Computed values

When ordered TiS1.5Se0.5 [Pm, No. 6] is calculated with revTPSS, the calculated band gap is 0.00 eV.

When TlRhSe2 [R-3m, No. 166] is calculated with HSE06, the calculated band gap is 0.00 eV.

We ran LAK on Cu3Ga2Sb [P4/mmm, No. 123] and found that its calculated band gap is 0.00 eV.

We ran LDA on germanium(II) sulfide (GeS) [Amm2, No. 38] (in the unit cell of SnS) (remark: doubtful: the gap is so narrow that the bands may be crossed or inverted) and found that its calculated band gap is 0.14 eV. As measured, unstrained GeS (orthorhombic, Pnma) has a band gap of 1.65 eV (direct).

When CH5NSe2 [Pc] (at 4 GPa) is calculated with LDA, the calculated band gap is 0.59 eV.

We ran HISS on Au2CuIn4 [R-3m, No. 166] (in the unit cell of Au2CuSn4) and found that its calculated band gap is 0.00 eV.

We ran Hartree-Fock on Pb4Sn2Te3Se3 [C2/m, No. 12] and found that its calculated band gap is 4.41 eV.

When Ru2NiAl3 [P4/mmm, No. 123] is calculated with MS-B86bl, the calculated band gap is 0.00 eV.